DFT results

r²SCAN run on Ti₆InBi (Pm3̄) finished: magnetic moment = 0.86 μ_B/atom
PBEsol run on V₅Sb₄ (I4/m) finished: magnetic moment = 0.00 μ_B/atom
r²SCAN run on TaPt₁₂Sn₃ (P4/mmm) finished: magnetic moment = 0.00 μ_B/atom
r²SCAN run on Bi₁₆O₂₅ (I4̄2m) finished: magnetic moment = 0.05 μ_B/atom